DFT results

Crystal, Case, Theory, Remark, Initial-state Ga 1s binding-energy shift (relative to its element's mean in the defect-free film) [eV], Initial-state Ga 1s binding-energy shift (relative to the same atom without the defect) [eV]
amorphous oxide with a metal composition of In:Ga:Zn = 2:3:1, "Ga atom (with a share of the trapped electrons; neighbours O at 1.86, 1.87 and 1.97 Å; nearest metal Ga at 2.39 Å; 2.34 Å from the defect) at interstitial H (charge -1; as a hydroxyl; nearest metals Ga at 2.3 Å, Zn at 2.5 Å, In at 2.6 Å, Ga at 3.1 Å and In at 3.1 Å)", r2SCAN, "not checked against measurements; a learned potential made the glass; metals trap two of the electrons, and in HSE06 such forms are almost never as stable as charge +1; includes a lasting rearrangement of the glass; without the cell's charged background, about 0.2 eV higher per unit of positive charge; with the core hole its sign may differ", -0.06, -0.29
amorphous Ga₂O₃, "Ga atom (bonded to 5 O; 2.71 Å from the defect) at interstitial H (charge -1; as H on metal; nearest metals Ga at 1.5 Å, Ga at 2.6 Å, Ga at 2.6 Å, Ga at 2.7 Å and Ga at 3.4 Å)", r2SCAN, "not checked against measurements; a learned potential made the glass; usually not the lowest form at this charge; without the cell's charged background, about 0.2 eV higher per unit of positive charge; with the core hole its sign may differ", -0.21, -0.07